At the DFT-HSE06 level, O vacancy in the vicinity of the a-HfO$_2$/a-La$_2$O$_3$ interface (1.3 Å from interface 1 in a-HfO$_2$, coordinated by 3 Hf and 1 La) (remark: one site in one model; a metastable level; a nearby site is lower; a lower state of another sort isn't counted; includes a wider rearrangement of the stack; this method missed its lab check; includes rebonding) shows a vertical defect level above the valence band edge of amorphous La$_2$O$_3$, charge state +1 to 0 of 4.39 eV, a reorganization energy in the final charge state, q = +1 → 0 of 0.98 eV, a vertical defect level above the valence band edge of amorphous La$_2$O$_3$, charge state 0 to +1 of 2.26 eV, a reorganization energy in the final charge state, q = 0 → +1 of 1.15 eV and a ΔQ (+1/0) of 13.3 amu^½ Å.